Simulation summary

monoclinic ZnTaVO₆ (space group Cm, monoclinic) / DFT (PBEsol) / atomic volume: 11.6 Å³/atom